First-principles data

- O(2×2)/Ru(0001) surface with hcp-site O at 1/4 ML coverage, Cl atom (bonded to Si, and to Ru of the surface) of intact adsorbed SiCl4, coverage 0.99 per nm²: r2SCAN ΔSCF on r2SCAN+rVV10 geometries (remark: not checked against measurements; at best metastable, as a reacted form is lower) Cl 2p3/2 CLS vs. Si-bonded Cl in gas-phase SiCl4 (WF of the adsorbate-free surface added) -1.23 eV, ΔBE_initial(Cl 2p3/2) vs. Cl bonded to Si in SiCl4(g), with Φ of the adsorbate-free surface added 1.19 eV, core-hole screening part of the Cl 2p3/2 CLS relative to Cl bonded to Si in an isolated SiCl4 molecule, with the pre-adsorption surface work function added to the binding energy -2.42 eV
- a-HfO2 (6.7 OH/nm²), Cl atom (in ClOS; bonded to S; accepting an H bond from O) of reacted SOCl2 (split into ClO2S (with O from the slab, on Hf) and Cl (on Hf)), coverage 0.84 per nm²: r2SCAN ΔSCF on r2SCAN+rVV10 geometries (remark: not checked against measurements; one small patch, and a learned potential made the glass; other products may be lower) Cl 2p3/2 CLS vs. S-bonded Cl in gas-phase SOCl2 -3.59 eV, ΔBE_initial(Cl 2p3/2) vs. Cl bonded to S in SOCl2(g) -2.21 eV, final-state component ΔE_final of the Cl 2p3/2 shift from Cl bonded to S in SOCl2 gas -1.38 eV
- a-SiO2 (4.1 OH/nm²), Cl atom (in C3H7ClSi; bonded to Si; accepting an H bond from O) of the adsorbed product of the step O-H* + O-Si(nPr)Cl2* → (O)2Si(nPr)Cl* + HCl (earlier: Si(nPr)Cl3 binds at O-H and loses Cl as HCl), coverage 0.69 per nm²: HSE06 ΔSCF on r2SCAN+rVV10 geometries (remark: not checked against measurements; one small patch, and a learned potential made the glass; the surface is metastable, as it has a lower form; the product may have lower forms) core-level Cl 2p3/2 binding-energy shift (relative to Cl bonded to Si in gaseous Si(nPr)Cl3) -0.13 eV
- H–Si(100)(2×1) with one Si–H bond per dimer atom, Cl atom (in Cl3Zr; bonded to Zr; one of 3 alike) of the adsorbed product of the step Si-H* + ZrCl4 → Si-ZrCl3* + HCl, coverage 0.85 per nm²: r2SCAN ΔSCF on r2SCAN+rVV10 geometries (remark: not checked against measurements; the product may have lower forms) Cl 2p3/2 CLS vs. Zr-bonded Cl in gas-phase ZrCl4 -1.82 eV, ΔBE_initial(Cl 2p3/2) vs. Cl bonded to Zr in ZrCl4(g) -0.24 eV, final-state component ΔE_final of the Cl 2p3/2 shift from Cl bonded to Zr in ZrCl4 gas -1.58 eV
- amorphous Al2O3 with 7.2 OH per nm², Cl atom (bonded to Si; Cl-Si 2.18 Å; one of 2 alike) of intact adsorbed SiCl4, coverage 0.90 per nm²: r2SCAN ΔSCF on r2SCAN+rVV10 geometries (remark: not checked against measurements; one small patch, and a learned potential made the glass; the surface is metastable, as it has a lower form; a bond of the surface opens) Cl 2p3/2 CLS vs. Si-bonded Cl in gas-phase SiCl4 -2.75 eV, ΔBE_initial(Cl 2p3/2) vs. Cl bonded to Si in SiCl4(g) -1.91 eV, final-state component ΔE_final of the Cl 2p3/2 shift from Cl bonded to Si in SiCl4 gas -0.84 eV
- bare Mo(110), Cl atom (bonded to 3 Mo of the surface; one of 4 alike) of reacted Si2Cl6 (split into 2 × ClSi (on Mo) and 4 × Cl (on Mo)), coverage 0.89 per nm²: RPBE ΔSCF on r2SCAN+rVV10 geometries (remark: not checked against measurements; other products may be lower) Cl 2p3/2 CLS vs. Si-bonded Cl in gas-phase Si2Cl6 (WF of the adsorbate-free surface added) -2.60 eV
- Ir(111) slab with a p(2×2) array of O adatoms in threefold fcc positions (¼ monolayer), Cl atom (in Cl3Si; bonded to Si, and to Ir of the surface) of reacted SiCl4 (split into Cl3Si (on Ir and O) and Cl (on Ir)), coverage 0.98 per nm²: PBEsol ΔSCF on r2SCAN+rVV10 geometries (remark: not checked against measurements; other products may be lower) Cl 2p3/2 CLS vs. Si-bonded Cl in gas-phase SiCl4 (WF of the adsorbate-free surface added) -1.59 eV